HfMoB2 (Amm2) | GGA-PBEsol | isotropic Poisson ratio (VRH): 0.195 | polycrystalline longitudinal elastic wave velocity vl: 6.936 km s⁻¹ | isotropic aggregate VS: 4.268 km s⁻¹ | Debye temperature derived from elastic moduli: 626.2 K
InLaF6 (Fm-3m, cubic) | GGA-PBEsol | isotropic Poisson ratio (VRH): 0.345
RhNb3 (Pm-3n, cubic) | GGA-PBEsol | isotropic Poisson ratio (VRH): 0.315 | polycrystalline longitudinal elastic wave velocity vl: 6.008 km s⁻¹ | isotropic aggregate VS: 3.121 km s⁻¹ | Debye temperature derived from elastic moduli: 407.4 K
GaBa2SbO6 (Fm-3m, cubic) | GGA-PBEsol | isotropic Poisson ratio (VRH): 0.259 | polycrystalline longitudinal elastic wave velocity vl: 6.159 km s⁻¹ | isotropic aggregate VS: 3.512 km s⁻¹ | Debye temperature derived from elastic moduli: 494.3 K
PtTiSi (F-43m, cubic) | r²SCAN | isotropic Poisson ratio (VRH): 0.312 | polycrystalline longitudinal elastic wave velocity vl: 5.648 km s⁻¹ | isotropic aggregate VS: 2.954 km s⁻¹ | Debye temperature derived from elastic moduli: 383.6 K
ZnIrTa (Imm2, orthorhombic) | GGA-PBEsol | isotropic Poisson ratio (VRH): 0.348 | polycrystalline longitudinal elastic wave velocity vl: 4.601 km s⁻¹ | isotropic aggregate VS: 2.221 km s⁻¹ | Debye temperature derived from elastic moduli: 302.1 K
GaCo (R-3m, rhombohedral) | PET-OMAD-S (machine-learned potential) | isotropic Poisson ratio (VRH): 0.349 | polycrystalline longitudinal elastic wave velocity vl: 5.310 km s⁻¹ | isotropic aggregate VS: 2.559 km s⁻¹ | Debye temperature derived from elastic moduli: 379.9 K
BaAu3Si (Pm-3m) | GGA-PBEsol | isotropic Poisson ratio (VRH): 0.404